Computed values

According to PET-OMat-S (machine-learned potential), MnCuScGe2 (#119) has a lowest zone-center optical phonon frequency (negative if imaginary) of 96.21 1/cm.

According to EAM (force field), Cu2PdFe (#99) (+2% uniaxial strain along [100]) has a lowest zone-center optical phonon frequency (negative if imaginary) of 122.6 1/cm.

At the HSE06 level, ZnRhHf4 (#123) shows a lowest zone-center optical phonon frequency (negative if imaginary) of 60.85 1/cm.

According to MACE-MPA-0 (machine-learned potential), Al2InNP2 (#119) has a lowest zone-center optical phonon frequency (negative if imaginary) of 80.81 1/cm.

Experimentally, LaHO2 (P21/m) has a refractive index of 1.798 (at 589 nm, mean index, hydrothermally grown). According to r2SCAN, LaHO2 (#11) has a lowest zone-center optical phonon frequency (negative if imaginary) of -173.4 1/cm, a mean clamped-ion dielectric constant of 3.622 and a n∞ (orientational average) of 1.903.

According to HSE06, Fe2Si (P-3m1) (+1% biaxial strain in the (0001) plane) (remark: doubtful: the cells may be in different spin or electronic states, so their differences needn't come from the stated change) has a lowest zone-center optical phonon frequency (negative if imaginary) of 124.8 1/cm.

According to r2SCAN, Y2AsN (#123) (at 5 GPa) has a lowest zone-center optical phonon frequency (negative if imaginary) of -172.6 1/cm.

At the PBEsol level, PdPt6Ti (#123) (-1% biaxial strain in the (001) plane) shows a lowest zone-center optical phonon frequency (negative if imaginary) of 86.51 1/cm.

According to r2SCAN, Pd3Sr2Ge (#166) has a lowest zone-center optical phonon frequency (negative if imaginary) of 78.81 1/cm.

At the PBEsol level, HfY3Mg2 (#123) shows a lowest zone-center optical phonon frequency (negative if imaginary) of 62.33 1/cm.

At the PET-MAD-S 1.6 (machine-learned potential) level, PbCuSc (#216) (on the lattice of ScAuPb) shows a lowest zone-center optical phonon frequency (negative if imaginary) of 123.3 1/cm.

According to r2SCAN, GaCd2AgTe4 (#121) (+0.5% biaxial strain in the (001) plane) has a lowest zone-center optical phonon frequency (negative if imaginary) of 32.54 1/cm.